Formula  Case  Functional  Remark  Result
Si$_{0.5}$Ge$_{0.5}$(100)-(2×1), with one H on each dimer atom  etch step (*Ge)2(*GeH)SiF + HF(g) → (*Ge)2SiF2 + *GeH2 (HF breaking the Si-Ge dimer bond), initial Si site coordination: 1 F at 1.61 Å + 3 Ge at 2.38/2.39/2.45 Å, A$_{cell}$ = 1.22 nm²  r²SCAN+rVV10  one random arrangement of the alloy  zero-point energy contribution to the activation energy from the adsorbed state -0.08 eV; ΔZPE‡ (separated reactants → TS) -0.02 eV; ZPE correction to E$_{ads}$ before reaction 0.07 eV; zero-point correction to ΔE$_r$, infinitely separated reactants to product 0.03 eV
low-cristobalite SiO$_2$(101) surface with 4.9 F per 100 Å²  etch step (*O)2SiF2 + ClF3(g) → (*O)SiF3 + *OClF2 (ClF3 breaking the Si-O back bond; once the site has reacted with 1 HF), lateral cell size: 1.63 nm²  r²SCAN+rVV10  -  zero-point contribution to the activation barrier measured from the adsorbed reactant 0.00 eV; zero-point correction to the barrier measured from the separated reactants 0.02 eV; ΔE$_{ZPE}$ of adsorption into the pre-reaction state 0.02 eV
Si(001)-(2×1) with SB steps having rebonded edges and H passivation away from the reaction site  reaction NH3(g) → NH2* + H* (dissociative adsorption) at two neighbouring rebonded atoms at a step's foot (bare Si and bare Si), 4.73 nm² simulation cell  r²SCAN+rVV10  -  ZPE contribution to the surface reaction barrier E$_a$, referenced to the adsorbed reactant -0.18 eV; difference in zero-point energy between the transition state and the separated reactants -0.04 eV; ZPE(adsorbed state before reaction) − ZPE(separated reactants) 0.13 eV; change in the product's energy relative to the separated reactants on including ZPE -0.01 eV